First-principles data

1. a free-standing (001) film of 6 cation layers cut from tetragonal (P42/nmc) ZrO2, indexed on a 3.6 × 3.6 × 5.2 Å cell, with 1 × (O replaced by 2 Cl) on each face per 26 Å² cell: r²SCAN+rVV10 (remark: not checked against measurements; it may have no barrier to the lower form; only metastable) mean surface M–(μ_2-Cl) bond distance 2.63 Å, ⟨q_Bader⟩ of surface Cl_2c -0.65 e, mean surface M–(μ_2-O) bond distance 1.88 Å, ⟨q_Bader⟩ of surface O_2c -1.12 e, mean surface M–(μ_4-O) bond distance 2.21 Å, ⟨q_Bader⟩ of surface O_4c -1.35 e